gaseous Cu(acac)(NMe3), name: (acetylacetonato)(trimethylamine)copper / ωB97X-D3(BJ) / distance from the Cu centre to the nearest ligand O atom 1.898 angstrom / maximum Cu–O distance (central atom to ligand) 2.136 angstrom / Cu–N distance 1.992 angstrom / smallest ∠(N–Cu–O) 99 ° / widest angle at copper between Cu–N and Cu–O bonds 165 ° / O–Cu–O angle 96 °
SrTiO3 in the cubic Pm-3m structure with 2.08% of the O atoms replaced by H (1.0×10²¹ cm⁻³), periodic dopants in the neutral charge state, lattice vectors of the r2SCAN-relaxed undoped host, spin-orbit effects omitted / LAK on r2SCAN geometries (remark: not checked against measurements) / doping-induced valence band edge shift (aligned at the host cores) -0.067 eV / Bloch spectral weight of the VB edge 94 % / H-projected weight of the valence-band edge 0.0 % / CBM energy of the doped crystal relative to the pristine CBM, after alignment at the host cores 0.083 eV / unfolded weight at the conduction band edge E_c 99 % / H contribution to the conduction band minimum 0.0 %
Mo3Al (Pm-3n), vacancy-assisted Ga migration, initial configuration Ga on Mo site plus V(Mo), ground-state pair has Ga shifted to the Al site / r2SCAN (remark: this method missed its lab check; an upper bound) / diffusion activation energy at constant vacancy concentration 2.21 eV
Si-O hydrolysis aided by H2PO4⁻ (aqueous, SiO2 modeled as the cluster Si(OSiH3)3-OH), 3 additional explicit water molecules, 1 M etchant, associative mechanism / PBE0-D3(BJ)/SMD//B3LYP-D4 (remark: this method missed its lab check; in ωB97M-V/SMD it lies below a neighboring minimum, so is no barrier from that side) / Gibbs energy ΔG of transition state 3 (hydrogen transfer step) with respect to infinitely separated reactants at 25 °C 53.0 kJ/mol
Li and Ta co-doped wurtzite GaN (4.17% and 4.17% of cation sites, respectively), stress-free, Ga44Li2Ta2N48 SQS supercell, one configuration / r2SCAN (remark: not checked against measurements) / squared thickness-mode coupling factor k_t² 1.7 %
otherwise clean Ge(001) surface in its 2×1 reconstruction under −1.5% in-plane strain, reaction SiH2Cl* → SiHCl* + H* (decomposition of an adsorbed fragment; the group's H moves to a surface Ge atom that is three or more bonds from its site, and its Si atom bonds to a surface Ge atom that is two bonds from its site) at the two atoms of one dimer (Ge-SiH2Cl and Ge-Cl), cell cross-section 2.48 nm² parallel to the surface / HSE06-D3(BJ)//r2SCAN+rVV10 (remark: not checked against measurements; a state with two lone dangling bonds may have a lower, spin-polarized form; other bonds change too; the reference surface relaxed to a lower form; the surface rearranged as it relaxed) / Δ_rE 0.50 eV
clean, 2×1-reconstructed (001) face of silicon, band of the rock of GeH3 bonded to Ge (2 modes per cell) at the reacting site after the step GeH4(g) → GeH3* + H* (at neighbouring atoms of two dimers in one row (bare Si and bare Ge)), cell covering 2.4 square nanometres / PBEsol (remark: not checked against measurements; the product may have lower forms) / IR intensity per cell with the field normal to the surface 0.4 km/mol
Si dangling bond (backed by two Si and one O) with added O near the interface of HfO2/SiO2 on Si(001), 0.5 Å inside the Si from interface 4, where its bottom (001) surface meets SiO2 / r2SCAN (remark: one site in one model; shallow levels aren't counted; a lower structure may be missing; the passivant also bonds to other atoms; includes a wider rearrangement of the stack) / single stable charge state over the full range of E_F in the Si gap -1 e